Simulation summary

[r2SCAN on HSE06 geometries] β-silicon nitride, Al_Si–Mg_Si complex, charge 0, spin 1/2, about C1 symmetry, nucleus: N with 3 Si at 1.72 to 1.74 Å, 2.75 Å from the atom with the most spin, mean of 2 alike: CQ(¹⁴N) = -2.10 MHz, spin-up minus spin-down electron count in the atom's Voronoi cell = 0.027 electrons
[r2SCAN on HSE06 geometries] B4 zinc(II) oxide, Ag_Zn–N_O complex, charge +1, spin 1/2, about Cs symmetry, nucleus: N with 1 O at 1.27 Å, 1 Zn at 1.99 Å and 1 Ag at 2.12 Å, part of the defect and with the most spin (remark: this charge is never the stable one; the ground state is unsure): CQ(¹⁴N) = 2.38 MHz, spin-up minus spin-down electron count in the atom's Voronoi cell = 0.831 electrons
[r2SCAN on HSE06 geometries] wurtzite aluminum nitride, Sc_Al–V_Al complex, charge -1, spin 1, about Cs symmetry, nucleus: N with 2 Al at 1.79 Å and 1 Sc at 1.96 Å, 3.29 Å from the atom with the most spin: CQ(¹⁴N) = -1.59 MHz, spin-up minus spin-down electron count in the atom's Voronoi cell = 0.167 electrons
[r2SCAN on HSE06 geometries] c-boron nitride, C_B–C_N complex, charge +1, spin 1/2, about Cs symmetry, nucleus: N with 4 B at 1.53 to 1.58 Å, 2.65 Å from the atom with the most spin: CQ(¹⁴N) = 0.39 MHz, spin-up minus spin-down electron count in the atom's Voronoi cell = 0.029 electrons